Simulation summary

Q: What does DD-r2SCAN give for the Te-Zn pair ($\mathrm{Te_{Si}}$–$\mathrm{Zn_{Si}}$) in diamond cubic elemental silicon (lowest formation energy configuration for each q)?
A: The lowest principal value of the elastic dipole (positive if it expands the crystal) (charge 0) is 7.4 eV, the middle principal value of the elastic dipole (positive if it expands the crystal) (charge 0) is 8.9 eV and the highest principal value of the elastic dipole (positive if it expands the crystal) (charge 0) is 8.9 eV.